Simulation summary

Crystal  System  Method  Remark  Reaction threshold energy from thermochemistry at 0 K [eV]
gas-phase ion-pair formation e⁻ + Cr(CO)5(CNMe) → Cr(CO)4(CNMe)⁻ + CO⁺ + e⁻  CNMe: methyl isocyanide  r2SCAN-D4//ωB97X-D3(BJ)  not checked against measurements  13.82
the gas-phase ion-pair formation e⁻ + Ge(NMe2) → Ge⁻ + NMe2⁺ (rearranged) + e⁻  -  r2SCAN-D4//ωB97X-D3(BJ)  not checked against measurements  7.68
gas-phase ion-pair formation e⁻ + NbCl5(NHMe2) → NbCl4(NHMe2)⁺ + Cl⁻ + e⁻  -  r2SCAN-D4//ωB97X-D3(BJ)  not checked against measurements  6.57
the gas-phase dissociative ionization e⁻ + Te(NHMe)(NEtMe) → Te(NEtMe)⁺ + NHMe + 2 e⁻  -  B2GP-PLYP-D3(BJ)//ωB97X-D3(BJ)  not checked against measurements; a ground state's spin is unsure  9.26
gas-phase dissociative electron attachment e⁻ + SbCl3(NHMe2) → SbCl2(NHMe2)⁻ + Cl  -  PBE0-D3(BJ)//ωB97X-D3(BJ)  not checked against measurements  1.70
e + TaCl4Br → Cl + TaCl3Br+ + 2e (dissociative ionization, gas phase)  -  CCSD(T)//ωB97X-D3(BJ)  not checked against measurements  10.64
gas-phase dissociative electron attachment e⁻ + BMe2(CH2Ph) → BMe2⁻ + CH2Ph  -  B2GP-PLYP-D3(BJ)//ωB97X-D3(BJ)  not checked against measurements; spin-contaminated  4.02
gas-phase dissociative ionization e⁻ + Co(CO)(NO)(NMe3) → Co(NO)(NMe3)⁺ + CO + 2 e⁻  -  r2SCAN-D4//ωB97X-D3(BJ)  not checked against measurements; a ground state's spin is unsure  7.89
gas-phase dissociative electron attachment e⁻ + Mg(SiMe3)Cl → Mg(SiMe3)⁻ + Cl  -  B2GP-PLYP-D3(BJ)//ωB97X-D3(BJ)  not checked against measurements  3.97
the gas-phase dissociative ionization e⁻ + V(O)Et3 → VEt3 + O⁺ + 2 e⁻  -  B2GP-PLYP-D3(BJ)//ωB97X-D3(BJ)  not checked against measurements  20.95
the gas-phase dissociative ionization e⁻ + Ti(NMe2)3(SMe) → Ti(NMe2)2(SMe)⁺ (rearranged) + NMe2 + 2 e⁻  -  PBE0-D3(BJ)//ωB97X-D3(BJ)  not checked against measurements  9.34
the gas-phase dissociative ionization e⁻ + Se(tBu)2 → Se(tBu) + tBu⁺ + 2 e⁻  -  PBE0-D3(BJ)//ωB97X-D3(BJ)  not checked against measurements  8.98
gas-phase dissociative ionization e⁻ + SbMe2(NEt2) → SbMe(NEt2) + CH3⁺ + 2 e⁻  -  CCSD(T)//ωB97X-D3(BJ)  not checked against measurements  12.23
gas-phase dissociative electron attachment e⁻ + MoEtCl4 → MoEtCl3⁻ + Cl  -  CCSD(T)//ωB97X-D3(BJ)  not checked against measurements; a large triples correction  -0.14
the gas-phase dissociative electron attachment e⁻ + PtCp2 → PtCp⁻ + Cp  -  ωB97M-V//ωB97X-D3(BJ)  not checked against measurements  2.05
gas-phase dissociative ionization e⁻ + YCl3(thf) → YCl3⁺ + THF + 2 e⁻  thf: tetrahydrofuran  PBE0-D3(BJ)//ωB97X-D3(BJ)  not checked against measurements  11.95
gas-phase dissociative ionization e⁻ + SiI(NMe2)3 → SiI(NMe2)2 + NMe2⁺ (rearranged) + 2 e⁻  -  ωB97M-V//ωB97X-D3(BJ)  not checked against measurements  9.92
gas-phase dissociative ionization e⁻ + PH(NMe2) → PH + NMe2⁺ (rearranged) + 2 e⁻  -  CCSD(T)//ωB97X-D3(BJ)  not checked against measurements  8.64
the gas-phase dissociative electron attachment e⁻ + BMe2Ph → BMePh⁻ + CH3  -  CCSD(T)//ωB97X-D3(BJ)  not checked against measurements; a ground state's spin is unsure  3.90
the gas-phase ion-pair formation e⁻ + VEt3(OH) → VEt2(OH)⁺ (rearranged) + C2H5⁻ + e⁻  -  r2SCAN-D4//ωB97X-D3(BJ)  not checked against measurements  8.70
gas-phase dissociative ionization e⁻ + CoCp(PF3) → CoCp + PF3⁺ + 2 e⁻  -  B2GP-PLYP-D3(BJ)//ωB97X-D3(BJ)  not checked against measurements  13.27
the gas-phase dissociative ionization e⁻ + GeCl2(NMe2) → GeCl2 + NMe2⁺ (rearranged) + 2 e⁻  -  B2GP-PLYP-D3(BJ)//ωB97X-D3(BJ)  not checked against measurements  7.04
gas-phase dissociative ionization e⁻ + Mg(OH)(Me-amd) → Mg(Me-amd)⁺ + OH + 2 e⁻  Me-amd: N,N'-dimethylacetamidinato  r2SCAN-D4//ωB97X-D3(BJ)  not checked against measurements  10.59
gas-phase ion-pair formation e⁻ + WO(NMe2) → WO⁻ + NMe2⁺ (rearranged) + e⁻  -  CCSD(T)//ωB97X-D3(BJ)  not checked against measurements  8.25